Simulation summary

Formula & Space group & Method & Remark & Heat of formation [eV/atom] \\
\hline
InGaAl2P2Sb2 & P2 & DFT-HSE06 & - & -0.34 \\
monoclinic Y$_{2}$AgF$_{8}$ & C2/m, No. 12 & optB88-vdW & - & -3.55 \\
ZnIn4Sb4S & R3m & PET-OMat-S (machine-learned potential) & - & -0.15 \\
trigonal Al$_{3}$As$_{2}$Bi & P3m1, No. 156 & DFT-PBEsol & - & -0.19 \\
rhombohedral MgY$_{2}$GeO$_{6}$ & R$\bar{3}$, No. 148 & DFT-HSE06 & - & -2.94 \\
InGa3AlN5 & R3m & rev-vdW-DF2 & doubtful: it includes the strain energy of another functional's geometry & -0.61 \\
orthorhombic MgCdZn$_{3}$O$_{5}$ & Imm2, No. 44 & DFT-HSE06 & - & -1.65 \\
rhombohedral GaAl$_{4}$As$_{3}$P$_{2}$ & R3m, No. 160 & optPBE-vdW & doubtful: it includes the strain energy of another functional's geometry & -0.56 \\
rhombohedral V$_{2}$GaC & R$\bar{3}$m, No. 166 & DFT-r2SCAN & - & -0.54 \\
tetragonal SrZnSn$_{3}$ & I4mm, No. 107 & PET-OMAD-S (machine-learned potential) & - & -0.34 \\
tetragonal sodium zinc arsenate & I$\bar{4}$, No. 82 & SCAN & doubtful: it includes the strain energy of another functional's geometry & -1.72 \\
tetragonal CaVPt$_{2}$Sn & I$\bar{4}$m2, No. 119 & DFT-PBEsol & - & -0.54 \\